First-principles data

## post-reactive complex in the gas-phase reaction of YCl3 with HI to give YCl2I and HCl, spin multiplicity 1
PBE0-D3(BJ)//ωB97X-D3(BJ) results
remark: not checked against measurements
enthalpy at 298 K relative to the separated reactants: -59.6 kJ/mol